low-density amorphous InGaZnO4 (4.75 g/cm³), O atom (bonded to 2 In, 1 Ga and 1 Zn at 1.85 to 2.31 Å), quenched sample no. 4, free of defects
functional: r²SCAN with semicore states
remark: such values missed their lab check; a learned potential made the glass
quadrupole coupling C_Q of ¹⁷O: 2.46 MHz